Simulation summary

La2Si2O7 [P21/m] by GGA-PBEsol (remark: without LO-TO splitting) -> top optical phonon 1001 cm-1
NbRh [Pmma] by r2SCAN meta-GGA -> longest distance from Nb to its first shell of neighbours 3.004 Å
NbTiMoN3 [Amm2], (001) plane strained biaxially by -0.8% by DFT-LDA -> density of states within about 0.2 eV of the Fermi level 0.151 states/eV per atom, energy relative to the unstrained cell 3.447 meV/atom, mean in-plane stress, positive in tension -6.621 GPa
PdNi2 [C2/c], -1.6% biaxial strain in the (010) plane by PW91 -> density of states within about 0.2 eV of the Fermi level 1.592 states/eV per atom, spin polarisation near the Fermi level -77.82 %, largest spin moment on one atom 0.696 μB